First-principles data

[optB88-vdW] In3GaAs4 [Pmm2], Pb substituting for In (site 2 of 2), 1 in 12 (remark: doubtful: it includes the strain energy of another functional's geometry): energy of substitution = 0.9 eV